Computed values

formula, case, theory, result
polar orthorhombic (Pca21) HfO2 with Si on 6.25% of the cation sites, "(111) film at +1% biaxial strain, one quasi-random Hf30Si2O64 cell", r2SCAN+rVV10, volume per cation site 33.29 Å³; mean polar displacement of the anions from their fluorite sites 0.205 Å; mean in-plane stress (positive if tensile) 2.4 GPa
ZrO2 in the tetragonal P42/nmc phase with 6.25% titanium substitution on the cation sublattice, "clamped to the polar phase's (111) plane at -1% biaxial strain, in its own lowest orientation, one quasi-random Zr30Ti2O64 cell", r2SCAN+rVV10, volume per cation site 33.48 Å³; mean in-plane stress (positive if tensile) -1.0 GPa